[r²SCAN+rVV10] thiophene adsorbed on Ru(0001), with a full layer of H in fcc hollows, adsorbed without dissociation, 0.99/nm²: shortest nonbonded S···Ru distance between adsorbate S and surface Ru = 3.83 Å
[PBEsol + Boltzmann transport with a constant mean free path] hexagonal Ga₂InAu₂ (space group No. 194), after r2SCAN structural relaxation (remark: not checked against measurements): orbital MR (B ⊥ I, Bλ = 100 T nm, three-axis average) = 2.0 %, orbital MR (B ⊥ I, Bλ = 1000 T nm, three-axis average) = 44 %, orbital Δρ∥/ρ0 averaged over three axes at Bℓ = 100 T·nm = 0.71 %, orbital Δρ∥/ρ0 averaged over three axes at Bℓ = 1000 T·nm = 12 %
[DFT (r2SCAN)] amorphous InGaZnO4 of low density (4.75 g/cm³), O atom (bonded to 1 In and 3 Zn; 2.89 Å from the defect) at interstitial H (charge -1; as a hydroxyl; nearest metals Zn at 2.4 Å, Zn at 2.4 Å, Zn at 2.5 Å, Zn at 2.5 Å and Ga at 2.6 Å) (remark: such values missed their lab check; a learned potential made the glass; it may ionize in a larger cell; metals trap two of the electrons, and in HSE06 such forms are almost never as stable as charge +1): ¹⁷O quadrupole coupling constant (C_Q) = 0.95 MHz, electric field gradient asymmetry parameter = 0.78
[CCSD(T)//ωB97X-D3(BJ)] gaseous RuBr2, name: ruthenium dibromide (remark: not checked against measurements; a ground state's spin is unsure): first adiabatic ionization energy = 9.34 eV
[DFT (r2SCAN)] AlN, interstitial Al, charge state +3: QTAIM charge of a single N atom 2.5 Å away from the defect centre = -2.40 e, QTAIM charge of a single Al atom 2.7 Å away from the defect centre = 2.40 e, Al Bader charge averaged over 2 atoms located 3.6 Å from the center of the defect = 2.40 e, QTAIM charge of a single N atom 3.6 Å away from the defect centre = -2.39 e, QTAIM charge of a single N atom 4.1 Å away from the defect centre = -2.44 e
[PBE0-D3(BJ)/SMD//B3LYP-D4] aqueous cleavage of the Si-Si bond of SiH2(OH)-SiH2CH3 (a cluster model of carbon-doped silicon) by F⁻, plus 3 explicit H2O, etchant conc. 1 M, proceeding associatively (remark: this method missed its lab check; no saddle was found, so a constrained structure stands in for it): Gibbs free energy of the first transition state (Si-F bond formation) relative to the separated reactants at 25 °C = 49.7 kJ mol⁻¹
[PBEsol at r²SCAN's lattice] cubic Y₂O₃ (space group No. 206), Si on the Y site, charge -1, C1 symmetry, local vibrational mode: the 2nd highest of 3, mainly a stretch of O-Si (remark: its lab check passed, but had no case like this): harmonic vibrational wavenumber = 721 cm⁻¹
[transition-state theory on rev-vdW-DF2//r²SCAN+rVV10] NH₂/NH-terminated amorphous Si₃N₄ (4.3 NH₂/nm², 4.3 NH/nm²), reaction [CH3O3S]* + Ru(tmm)(CO)3 → [CH3O3S]Ru(tmm)(CO)2* + CO (Ru(tmm)(CO)3 = tricarbonyl(trimethylenemethane)ruthenium) at a full inhibitor layer of methanesulfonic acid (bound by MeSO3H + NH2* → CH3SO3* + NH3; 3.4 per nm²), 1.16 nm² periodic slab, gas held at 10 Pa (remark: not checked against measurements; an unconfirmed saddle; its edge-sharing tetrahedra may be unusually reactive; one patch of a glass that a learned potential made; the slab has a lower form; with estimated vibrations): Ea(from adsorbed state, 250 °C) in the Arrhenius rate law = 1.88 eV, common logarithm of the forward reaction rate coefficient (per second, from the adsorbed state) at 250 °C = -4.6, log10 of the back-reaction rate constant in s⁻¹ at 250 °C = 9.8, log10 of the fraction of impinging molecules that react at 250 °C = -18.0
[transition-state theory on ωB97M-V//r²SCAN+rVV10] amorphous HfO₂ surface with an OH density of 6.7 nm⁻², reaction O-H* + Hf(MeCp)2Me2 → O-Hf(MeCp)2Me* + CH4 (Hf(MeCp)2Me2 = dimethylbis(methylcyclopentadienyl)hafnium) at a full inhibitor layer of (dimethylamino)trimethylsilane (bound by SiMe3(NMe2) + H* → SiC3H9* + C2H7N; 2.5 per nm²), less one molecule per cell,, 1.19 nm² periodic slab, gas held at 10 Pa (remark: not checked against measurements; one patch of a glass that a learned potential made; other bonds change too; with estimated vibrations): log10 of the net rate per site in s⁻¹ at 150 °C, ignoring competing reactions = -6.1, log10 of the net rate per site in s⁻¹ at 250 °C, ignoring competing reactions = -5.4, log10 of the net rate per site in s⁻¹ at 350 °C, ignoring competing reactions = -5.0
[HSE06 on r²SCAN geometries] amorphous In-Ga-Zn oxide (In:Ga:Zn = 2:1:2), O atom (bonded to 3 In and 1 Ga; 2.88 Å from the defect) at an O vacancy holding one H (charge +1; as H on metal; the missing O was bonded to 2 In, 1 Ga and 1 Zn; nearest metals Zn at 1.9 Å, In at 2.2 Å, Ga at 2.4 Å, In at 2.6 Å and Zn at 3.1 Å) (remark: such values missed their lab check; a learned potential made the glass): ¹⁷O quadrupole coupling constant (C_Q) = -1.15 MHz
[optB88-vdW//r²SCAN+rVV10] amorphous Ta₂O₅ surface with an OH density of 4.7 nm⁻², tricarbonyl(trimethylenemethane)ruthenium adsorbed on a full inhibitor layer of acetylacetone (enol) (bound by Hacac + OH* → C5H7O2* + H2O; 3.1 per nm²), 1.27 nm² supercell (remark: not checked against measurements; one patch of a glass that a learned potential made; the slab has a lower form): ΔE_ads for the molecularly adsorbed state (negative = stable) = -0.89 eV
[DFT (r2SCAN)] amorphous phase of In-Ga-Zn-O with 3:1:2 cation stoichiometry, O atom (bonded to 2 In and 2 Zn; 3.29 Å from the defect) at interstitial H (charge -1; as a hydroxyl; nearest metals Zn at 2.4 Å, Zn at 2.4 Å, Zn at 2.5 Å, In at 2.8 Å and In at 2.9 Å) (remark: not checked against measurements; a learned potential made the glass; metals trap two of the electrons, and in HSE06 such forms are almost never as stable as charge +1; without the cell's charged background, about 0.2 eV higher per unit of positive charge; with the core hole its sign may differ): O 1s binding energy shift without final-state effects, relative to the O average in the defect-free film = -0.01 eV, initial-state O 1s core-level binding energy shift relative to the same atom in the defect-free structure = 0.01 eV